Simulation summary

Calculations on Na2SrTeI2 in P4/nmm with r²SCAN+rVV10 yield a smallest separation ΔE_min to the next band for near-edge hole states of 0.00 eV, a lowest hole effective mass in any crystal direction of 0.45 m0, an absolute VBM offset between spin channels of 0.00 eV and a VB1–VB2 splitting at the VBM of 0.00 eV.
With r2SCAN, we obtain for rhombohedral LiIr2Sn2Ge2 in R-3m a bulk modulus B_0 of 130 GPa.
Calculations on monoclinic TiNb6MoO20 in Pm with rev-vdW-DF2 yield a formation energy of -2.7 eV/atom.
Calculations on the (100) surface of tetragonal LiAgF4 in I4/mcm with r2SCAN yield a surface energy σ of 0.2 J m⁻².
Calculations on monoclinic Fe2Pd7 in C2/m with r2SCAN yield a calculated density of 10.93 g/cm3, an E_compound − E_competing phases of 19 meV atom⁻¹, a cohesive energy of the solid of 4.36 eV/atom and a DOS at the Fermi level of 0.70 per eV per atom.
With r2SCAN, we obtain for triclinic Mg3Hf5O13 in P-1 a net spin moment of 0.0 μ_B/atom.
Calculations on monoclinic Zn2ZrTiN4 in Pc with HSEsol yield a net spin moment of 0.0 μ_B/atom.
Calculations on the (101) surface of orthorhombic LaPd2Ge in Pnma with r2SCAN yield a WF of 2.9 eV.
With HSE06, we obtain for orthorhombic ZnAl4As4Te in Cmc21 a theoretical E_gap of 2.4 eV.
With r2SCAN, we obtain for the (10-1) surface of monoclinic FeCoSi2 in P21 a surface energy σ of 2.2 J m⁻².
With RPBE, we obtain for the (101) surface of orthorhombic Na2BiCu4O8 in Ibam (slab: large) (remark: relaxed again to an a axis 7% longer than its try's) a RPBE adsorption energy of O of 2.92 eV, a ΔE_OOH* (RPBE) of 3.95 eV and an energy of adsorption of O minus that of OOH using the Hammer–Hansen–Nørskov revised PBE (RPBE) functional of -1.03 eV.
With HSE06, we obtain for monoclinic SiS2 in P21/c a theoretical smallest direct band-gap energy E_g,dir of 4.29 eV.
With r²SCAN+rVV10, we obtain for monoclinic LiMgCd4Zn5InS12 in P2/m a net spin moment of 0.0 μ_B/atom.
With HSE06, we obtain for orthorhombic SrHgS2 in Pnnm a theoretical smallest direct band-gap energy E_g,dir of 3.66 eV and a theoretical SOC-corrected band gap of 3.55 eV.
With r²SCAN+rVV10, we obtain for monoclinic KSbTe in P21/m a cell volume per atom of 38 Å3/atom.
Calculations on orthorhombic MgRhGa2 in Cmcm with r2SCAN yield a formation energy of -0.5 eV/atom.
With r2SCAN, we obtain for a neutral nitrogen vacancy defect (Vac_N) in monoclinic Ba2LaCeTi2N6 in P21 a change in net magnetic moment per vacancy of 0.95 μB.
With r2SCAN, we obtain for rhombohedral Al6Ge5 in R-3c a formation energy of 0.0 eV/atom.
With r2SCAN, we obtain for monoclinic MgIn2SiO4 in Cm a cell volume per atom of 15 Å3/atom.
With r²SCAN+rVV10, we obtain for orthorhombic Rh2SnTe in Pmn21 a net spin moment of 0.0 μ_B/atom.
Calculations on triclinic Li7GaNb2O10 in P-1 with r2SCAN yield a formation energy of -2.5 eV/atom.
With r2SCAN, we obtain for orthorhombic Ni2CuZn in Pmma a calculated density of 9.09 g/cm3, an E_compound − E_competing phases of 30 meV atom⁻¹, a cohesive energy of the solid of 3.76 eV/atom and a DOS at the Fermi level of 0.75 per eV per atom.
With r2SCAN, we obtain for the (110) surface of TaPd2 in I4/mmm a surface energy σ of 2.0 J m⁻².
With r2SCAN, we obtain for orthorhombic VWNiPt3 in Pmm2 a calculated density of 17.17 g/cm3, an E_compound − E_competing phases of 2 meV atom⁻¹, a cohesive energy of the solid of 6.14 eV/atom and a DOS at the Fermi level of 0.47 per eV per atom.
In the lab, Cd2GeO4 (Pnma) shows a band gap of 3.15 eV (indirect). Calculations on olivine-type Cd2GeO4 in Pnma with HSE06 yield a theoretical E_gap of 2.8 eV.
Calculations on triclinic Sc4Ti3O12 in P-1 with HSE06 yield a theoretical E_gap of 4.6 eV.
Calculations on tetragonal IrGe2 in I41/acd with r2SCAN yield a modulus of elasticity in shear of 65 GPa and an elastic modulus of 173 GPa.
Calculations on monoclinic BiSc3Ti5O16 in C2/m with r2SCAN yield a net spin moment of 0.0 μ_B/atom.
With r2SCAN, we obtain for tetragonal Mn2Al2Si in P4/nmm a formation energy of -0.3 eV/atom.
With r2SCAN, we obtain for the (121) surface of orthorhombic ScMoO3 in Pnma a surface energy σ of 1.6 J m⁻².
Calculations on rhombohedral Ba2La5As3S4 in R-3m with r2SCAN yield a surface energy for the energetically favored orientation and termination of 0.56 J m⁻² and a work function Φ for the most stable facet and termination of 2.36 eV.
Calculations on tetragonal Na2Ag5CuO8 in P-4m2 with r2SCAN yield a modulus of elasticity in shear of 29 GPa and an elastic modulus of 81 GPa.